* Cl-doped ZnTe (F-43m, 6.25% of Te sites substituted, 1.1×10²¹ cm⁻³), ordered neutral dopants, r2SCAN+rVV10 lattice parameters of the pristine host, spin-orbit coupling neglected: LAK on r²SCAN geometries (remark: not checked against measurements) no. of mobile electrons per dopant atom 1
* In2O3 (Ia-3) with Ti on 1.56% of the In sites (4.8×10²⁰ cm⁻³), periodic array of neutral dopants, site beside 6 O, at the undoped r2SCAN lattice, site symmetry 2, no spin-orbit coupling: TASK on r²SCAN geometries (remark: not checked against measurements; another form is close in energy, and other methods may prefer it) no. of mobile electrons per dopant atom 1
* Pmc21 MgZnO2 doped with 2.6×10^21 cm^-3 Ga on Mg sites (12.5% substitution), ordered alloy, neutral dopants in a periodic supercell, undoped r2SCAN lattice parameters, without SOC: HSE06 on r²SCAN geometries (remark: not checked against measurements) no. of mobile electrons per dopant atom 1, calculated E_C − E_V of the undoped host 3.845 eV
* Br_Se-substituted γ-InSe (R3m) at an Br fraction of 3.12% on the Se site, 5.3×10²⁰ cm⁻³, bulk layered host, neutral dopant superlattice, site next to 3 In on the +z side of its layer, pristine r2SCAN+rVV10 lattice constants, dopant site symmetry 3m, without spin-orbit coupling: LAK on r²SCAN+rVV10 geometries (remark: not checked against measurements; another form is close in energy, and other methods may prefer it) no. of mobile electrons per dopant atom 1
* F-43m GaSb containing 2.7×10²⁰ cm⁻³ of Se_Sb defects (1.56% of Sb sites), ordered neutral dopants, r2SCAN+rVV10 lattice parameters of the pristine host, spin-orbit coupling neglected: LAK on r²SCAN geometries (remark: not checked against measurements) no. of mobile electrons per dopant atom 1
* cubic ZnS (F-43m) doped with I on 1.56% of the S sites (4.0×10²⁰ cm⁻³), neutral dopants on a regular lattice, r2SCAN cell of the dopant-free crystal, SOC off: TASK on r²SCAN geometries (remark: not checked against measurements) no. of mobile electrons per dopant atom 1
* F-43m AlP containing 7.6×10²⁰ cm⁻³ of Ge_Al defects (3.12% of Al sites), neutral dopants on a regular lattice, r2SCAN cell of the dopant-free crystal, SOC off: LAK on r²SCAN geometries (remark: not checked against measurements; one dopant per cell can't show mixed charge states; dopant states pin the Fermi level, so the carrier count is an estimate) no. of mobile electrons per dopant atom 0.24
* La-substituted InGaZnO4 (R3m, 11.1% of the Zn sublattice, 1.4×10²¹ cm⁻³), crystalline, Ga and Zn in distinct layers, ordered neutral dopants, lattice constants fixed at pristine r2SCAN values, SOC neglected: LAK on r²SCAN geometries (remark: not checked against measurements) no. of mobile electrons per dopant atom 1